Q: What does HSEsol give for NaZnP [P213]?
A: The formation energy is -0.41 eV atom⁻¹.

Task: estimate the r2SCAN result for Fe2AsP [P2_1/m, No. 11].
Answer: formation energy -0.25 eV atom⁻¹

Q: What does r2SCAN+rVV10 give for Pb2GaCl7 [P21/m]?
A: The formation energy is -1.42 eV atom⁻¹.

Q: What does r2SCAN give for LaFe4Si12 [Im-3, No. 204]?
A: The formation energy is 0.05 eV atom⁻¹.